Cr3 F12 Mo1 Rb2 (C2/m) was studied in r2SCAN+U, where its mean Bader charge (Rb) equals 0.94 e, its mean Bader charge (Cr) equals 1.78 e, its mean Bader charge (Mo) equals 2.16 e and its mean Bader charge (F) equals -0.78 e.
Within r2SCAN+rVV10, C3H2CuN7 (P21/c) is found to have an electron mass within layers of 11 m_e, an electron density of states mass of 7.2 m_e, an effective density of conduction states at 300 K of 4.9e+20 per cm³, a distance to the next conduction band of 0.00 eV, a hole mass of 16 m_e and a hole mass within layers of 11 m_e.
Ag2 Br6 Hg1 Sr1 (R3) was studied in HSE06, where its calculated least direct gap equals 2.13 eV, its calculated band gap with spin-orbit coupling equals 2.10 eV and its calculated least direct gap with spin-orbit coupling equals 2.10 eV.
Within r²SCAN, Co3 Mo4 (P6/mmm) is found to have an interband ε2 (0.5 eV) of 166, an interband ε2 (0.75 eV) of 107, an interband ε2 (1 eV) of 71, an interband ε2 (1.25 eV) of 53, an interband ε2 (1.5 eV) of 42 and an interband ε2 (2 eV) of 32.
Within r²SCAN, Fe1 Ir1 Pd1 (P4/nmm) is found to have a bulk modulus of 220 GPa.
Au6 Pt6 Sr1 (Immm) was studied in r²SCAN, where its colour CIELAB (L*) equals 81, its colour CIELAB (a*) equals 1, its colour CIELAB (b*) equals 3 and its colour CIELAB (C*) equals 3.
Within HSE06, Li4Sr2CaSb4 (Immm) is found to have a calculated band gap of 0.00 eV.
Within HSE06, Bi1 La1 Pt10 (Pmmm) is found to have a calculated band gap of 0.00 eV.